Zr in place of one Al atom 2.1 Å below the Al/Ni-terminated NiAl(110) surface by rev-vdW-DF2 => Δz of Zr from the topmost clean-surface atoms (positive outward) -1.99 Å, distance of Zr from the ideal lattice position 0.13 Å, nearest Zr–Ni separation 2.50 Å, nearest Zr–Al separation 2.93 Å, Zr Bader charge 1.31 e, largest atomic displacement in the host lattice 0.21 Å
Zr_Co defect 4.1 Å beneath the Al/Co-terminated (110) surface of CoAl by rev-vdW-DF2 => Δz of Zr from the topmost clean-surface atoms (positive outward) -3.97 Å, distance of Zr from the ideal lattice position 0.17 Å, nearest Zr–Al separation 2.63 Å, nearest Zr–Co separation 2.67 Å, Zr Bader charge 0.82 e, largest atomic displacement in the host lattice 0.35 Å
single Zr-for-Al substitution 4.2 Å under the mixed Al–Ru termination of RuAl(110) by rev-vdW-DF2 => Δz of Zr from the topmost clean-surface atoms (positive outward) -4.19 Å, distance of Zr from the ideal lattice position 0.02 Å, nearest Zr–Ru separation 2.66 Å, nearest Zr–Al separation 3.00 Å, Zr Bader charge 1.43 e, largest atomic displacement in the host lattice 0.12 Å